{"formula": "F⁻-induced Ge–O bond scission in the SiGe model cluster GeH₂(SiH₃)-OH in water", "case": "3 additional explicit water molecules, 1 M etchant, associative mechanism", "xc": "ωB97M-V/C-PCM//B3LYP-D4", "remark": "this method missed its lab check", "Gibbs energy of the intermediate relative to the separated reactants (adduct, 25 °C) [kJ/mol]": 35.2, "Gibbs energy of the product complex relative to the separated reactants (25 °C) [kJ/mol]": 88.2}